Simulation summary

Crystal & Symmetry & Method & Volume per atom [Å³/atom] \\
\hline
Y₂Fe₄SnGe₃ & Amm2 & r2SCAN & 18 \\
Mo2O3(OH) & P1 & r2SCAN+U & 10 \\
CuZr₂O₅ & P1̄ & r2SCAN & 11 \\
FeCuAsI & C2/m & r2SCAN+rVV10 & 21 \\
Ca6As2S3 & C2/m & r2SCAN+rVV10 & 27 \\
La₂PdSiO₆ & I4mm & r2SCAN & 12 \\
NiAuB & P3̄m1 & r2SCAN & 12 \\
LiCaP & Pm & LAK & 19 \\